LiAgCl2 (R-3m), +1.6% uniaxial deformation along [1-100], cell otherwise fixed | optB88-vdW (remark: without LO-TO splitting) | maximum zone-center phonon frequency (no LO-TO splitting) 279 cm^-1
Hg5Se2Te3 (R3m), +3% biaxial (001) strain at constant perpendicular cell length | SevenNet-l3i5 (machine-learned potential) (remark: without LO-TO splitting) | maximum zone-center phonon frequency (no LO-TO splitting) 142 cm^-1
SnPbSeTe (P4/mmm) | DFT-PBE (remark: without LO-TO splitting) | maximum zone-center phonon frequency (no LO-TO splitting) 83 cm^-1
AlGa3P4 (P-43m) | GFN1-xTB (tight binding) (remark: without LO-TO splitting) | maximum zone-center phonon frequency (no LO-TO splitting) 362 cm^-1
MgScLuO4 (I4mm) | DFT-PBEsol (remark: without LO-TO splitting) | maximum zone-center phonon frequency (no LO-TO splitting) 901 cm^-1
PtPbSTe (R3m) | MACE-MPA-0 (machine-learned potential) (remark: without LO-TO splitting) | maximum zone-center phonon frequency (no LO-TO splitting) 193 cm^-1
Mg6SeTe5 (Cmmm), +0.8% biaxial strain in the (001) plane | MACE-MPA-0 (machine-learned potential) (remark: without LO-TO splitting) | maximum zone-center phonon frequency (no LO-TO splitting) 172 cm^-1
TaMoS2Se2 (P-6m2), -2.4% biaxial strain in the (0001) plane | PBE+D3(BJ) (remark: without LO-TO splitting) | maximum zone-center phonon frequency (no LO-TO splitting) 397 cm^-1
sodium bismuth titanate (NaBiTi2O6) (R3) | DFT-PBEsol (remark: without LO-TO splitting) | maximum zone-center phonon frequency (no LO-TO splitting) 800 cm^-1
NaCrSe2 (R-3m), [0001]–[1-100] shear strain: +4.5% | PET-OMat-S (machine-learned potential) (remark: without LO-TO splitting) | maximum zone-center phonon frequency (no LO-TO splitting) 256 cm^-1
CdZnS2 (P63mc), +1% (10-10) biaxial strain | DFT-PBEsol (remark: without LO-TO splitting) | maximum zone-center phonon frequency (no LO-TO splitting) 333 cm^-1
tetrataenite (NiFe), +3% uniaxial deformation along [001], cell otherwise fixed | DFT-PBEsol (remark: without LO-TO splitting) | maximum zone-center phonon frequency (no LO-TO splitting) 274 cm^-1
ZrCrS2 (Pmm2) | MACE-MPA-0 (machine-learned potential) (remark: not the ground state; without LO-TO splitting) | maximum zone-center phonon frequency (no LO-TO splitting) 324 cm^-1
Ba2ScTaO6 (Pmm2) | DFT-PBEsol (remark: without LO-TO splitting) | maximum zone-center phonon frequency (no LO-TO splitting) 751 cm^-1
SnCdSSe, sheet | PET-OMat-S (machine-learned potential) (remark: without LO-TO splitting) | maximum zone-center phonon frequency (no LO-TO splitting) 265 cm^-1
Zn2SeTe (P-4m2), [110] axis strained uniaxially by -1% | PET-MAD-S 1.6+D3(BJ) (machine-learned potential) (remark: without LO-TO splitting) | maximum zone-center phonon frequency (no LO-TO splitting) 203 cm^-1
bismuth antimonide (BiSb) (R3m) | PET-OMat-S (machine-learned potential) (remark: without LO-TO splitting) | maximum zone-center phonon frequency (no LO-TO splitting) 145 cm^-1
CuAlSSe (R3m) | revPBE+D3(BJ) (remark: without LO-TO splitting) | maximum zone-center phonon frequency (no LO-TO splitting) 537 cm^-1